Simulation summary

1. amorphous InGaZnO4, Zn atom (bonded to 4 O and 1 H; to 4 O without the defect; 1.82 Å from the defect) at interstitial H (charge -1; as H on metal; nearest metals Zn at 1.7 Å, Zn at 1.8 Å, Ga at 3.0 Å, Ga at 3.0 Å and Zn at 3.2 Å): HSE06 on r2SCAN geometries (remark: such values missed their lab check; a learned potential made the glass; usually not the lowest form at this charge) quadrupole coupling C_Q of ⁶⁷Zn 13.8 MHz